crystal  symmetry  system  theory  remark  result
a Si dangling bond (backed by two C and one N) near the interface of nitrided SiO2 on 4H-SiC(11-20)  -  0.6 Å into the 4H-SiC from interface 1, total charge 0, reaction: Si• + H2O → Si-OH + H  LC-ωPBE  one path at one site in one model; an end point may not be fully relaxed; more than one step, with one saddle converged; not checked against measurements  transition-state energy relative to the isolated neutral dangling bond and gas-phase H₂O 1.18 eV
layer of adsorbed NO on the Al-terminated γ-TiAl(110) slab  -  1.37 nm² cell  rev-vdW-DF2  at best metastable in rev-vdW-DF2; the program warned about an electronic state  surface work function at 11.7 adsorbates/nm² 5.81 eV
aqueous cleavage of the P-O bond of [PH(O)2-OPH(O)2]²⁻ by water  -  3 further explicit waters, in pure water, associative path  B3LYP-D4/C-PCM  this method missed its lab check; continuum solvation is poor at so high a charge  rise in G at 25 °C evaluated between the same two points as the ωB97M-V barrier 135.5 kJ/mol
HfZrO4  Cmmm  interstitial Ta  hybrid DFT (HSE06)  a lower state may be missing; spin-orbit coupling matters here, and is left out; less sure for a partly filled d or f shell; a charge may not be stable; the carriers may be the host's own; the host's gap may be too narrow; this method missed its lab check  ε(-/2-) − Ev 5.00 eV; Ec − ε(-/2-) 0.32 eV; ε(2-/3-) − Ev 5.09 eV; Ec − ε(2-/3-) 0.23 eV
SiOCH model surface of methylated a-SiO₂ (2.8 Si-CH₃/nm², 1.4 OH/nm²)  -  dicarbonyl(cyclopentadienyl)cobalt adsorbed on a full inhibitor layer of bis(dimethylamino)dimethylsilane (bound by SiMe2(NMe2)2 + H* → SiC4H12N* + C2H7N; 0.7 per nm²), 1.45 nm² cell  rev-vdW-DF2//r²SCAN+rVV10  not checked against measurements; one patch of a glass that a learned potential made; the slab may have a lower form  adsorption energy of the intact molecule, negative when bound -0.50 eV
interstitial Co in amorphous HfSiO₄  -  mean over cells' lowest sites  HSE06 on r²SCAN geometries  not checked against measurements; a learned potential made the glass  ε(3+/2+) − Ev 0.59 eV; ε(2+/+) − Ev 3.64 eV
F-adsorbed NiAl(111) (CsCl prototype, Al-terminated, one adsorbate atom per supercell)  -  128 Å² surface cell  LAK + Boltzmann transport  the same calculation in r2SCAN missed its lab check on pure metals  diffuse scattering fraction 1 - p (0 for specular scattering) 0.748; resistivity size-effect coefficient per surface, Δρ × t, thick-film limit 11.87 μΩ cm nm; σd (diffuse scattering, per defect) -3.9 Å²; Δ(ρd) at 1 defect/nm², relative to the clean surface -0.62 μΩ cm nm
amorphous In-Ga-Zn-O (In:Ga:Zn = 2:1:1)  -  O atom (bonded to 2 In and 1 Zn at 1.88 to 2.19 Å), defect-free, quenched sample 4  LAK on r²SCAN geometries  such values missed their lab check; a learned potential made the glass  ¹⁷O quadrupole coupling constant (C_Q) 4.59 MHz
amorphous InGaZnO₄ (quenching rate = 3 K/ps) containing one interstitial N₂ molecule  -  at a site beside a void where it rests at charge 0 as an N2 molecule, with N bonded to no metal, and N bonded to no metal, Fermi level at the conduction band minimum, against N2 gas  DD-PBE0  a learned potential made the glass; not checked against measurements; without dispersion; one site in one model  E_f (q = 0) 1.63 eV
Cu  Fm-3m  random substitution of copper by chlorine, 2.9 per 100 lattice sites  DFT-PBEsol  -  shortest Cl–Cl distance 2.85 Å; smallest separation between any chlorine atom and its nearest copper neighbour 2.27 Å; shortest Cu–Cu distance 2.35 Å
elementary step cyclo[C(C(CH₃)₂)CHCHC(CH₃)(O)CHCH]* + O* -> cyclo[C(C(CH₂)(CH₃))CHCHC(CH₃)(O)CHCH]* + OH* on the Ru(10-11) surface  -  -  r²SCAN+rVV10//rev-vdW-DF2  not checked against measurements  ΔE of reaction with adsorbates at infinite separation 0.03 eV
bare Si(100) p(2×2) surface with tilted dimers  -  surface Si atom (bonded to 3 Si, and to Cl of the adsorbate; 0.4 Å below the adsorbate-free surface's top heavy atom; one of 2 alike) beside reacted TaCl5 (split into Cl4Ta (on Si) and Cl (on Si)), coverage 0.85 per nm²  HSE06 ΔSCF on r²SCAN+rVV10 geometries  its lab check passed, but had no case like this; other products may be lower  EB(Si 2p3/2) (adsorbate-free surface E_vac = 0, calibrated to one experimental line) 105.20 eV; Si 2p3/2 core-level shift with respect to the substrate line 0.90 eV